orthorhombic LaYPdZn (Amm2); r²SCAN; theoretical VBM–CBM gap: 0.00 eV
monoclinic Y3LuB4 (Cm); r²SCAN+D3(BJ); mean atomic volume: 17.7 A^3/atom
rhombohedral Al7N2P5 (R3m), at the lattice parameters of Ga7N2P5; GGA-PBEsol; theoretical Eg^dir: 0.287 eV
tetragonal Y4CuZn (P4/mmm); LDA; E_form: -0.17 eV atom⁻¹
hexagonal PtCu (P6_3/mmc); r²SCAN; average DOS within approximately ±0.4 eV of the Fermi level: 0.466 states/eV per atom; largest normal-mode wavenumber at the simulation cell's Brillouin-zone center: 236.4 cm-1
CaMgAgAuCd (C2221), on the lattice of CaMgAgAuZn; r²SCAN; softest optical mode frequency at q = 0 (negative if unstable): 19.68 cm-1
orthorhombic B2NP (Pmc2_1); GGA-PBEsol; E_form: -0.46 eV atom⁻¹
tetragonal Sr2AuSb (P4/mmm); r²SCAN; mean atomic volume: 30.6 A^3/atom
cubic Ta2CrFe (Fm-3m), (001)-plane biaxial strain: +3%; r²SCAN+rVV10; average DOS within approximately ±0.2 eV of the Fermi level: 0.309 states/eV per atom; avg. Fermi velocity vF: 3.688 10⁵ m/s; energy difference ΔE with respect to the unstrained lattice: 40.90 meV/atom; average of the two in-plane principal stresses (tension taken as positive): 14.62 GPa
hexagonal Zr2TiN (P6_3/mmc); r²SCAN+D3(BJ)-ATM; mean atomic volume: 16.6 A^3/atom
hexagonal CdO (P6_3/mmc); r²SCAN+rVV10 (remark: doubtful: the gap is so narrow that the bands may be crossed or inverted); theoretical VBM–CBM gap: 0.09 eV [measured: CdO (Fm-3m): optical gap = 2.2 eV]
hexagonal BaCdOPo (P6_3mc); TASK; orientationally averaged effective hole mass (harmonic average): 0.327 m₀
trigonal Hg4SnPb3S4 (P3m1); GGA-PBEsol; mean atomic volume: 26.2 A^3/atom
cubic LaCu4In (F-43m); r²SCAN; softest optical mode frequency at q = 0 (negative if unstable): 100.8 cm-1
SrZn2TeO6 (R-3); HSE; softest optical mode frequency at q = 0 (negative if unstable): 101.6 cm-1
monoclinic Mg2BrI3 (Pm), uniaxial strain ε = +3% along [010]; DD-r²SCANH; theoretical VBM–CBM gap: 5.70 eV